Simulation summary

When the non-polar Pbcn phase of Hf₀.₇₅Zr₀.₂₅O₂ with 6.25% of the cations replaced by Mg and 3.12% of the O sites vacant for charge compensation (unstressed, disorder represented by a single Hf₂₃Zr₇Mg₂O₆₂ quasirandom cell) is calculated with r2SCAN+rVV10 (remark: not checked against measurements), the energy relative to the polar orthorhombic Pca2_1 phase is 100.0 meV per formula unit. When tetragonal (P42/nmc) HfO2 with Tb on 12.5% of the cation sites and compensating vacancies on 3.12% of the O sites (stress-free, one quasi-random Hf28Tb4O62 cell) is calculated with LDA (remark: the same calculation in r2SCAN+rVV10 missed its lab check; the tetragonal cell is distorted, and is tetragonal only on average), the energy relative to the polar orthorhombic Pca2_1 phase is -23.9 meV per formula unit.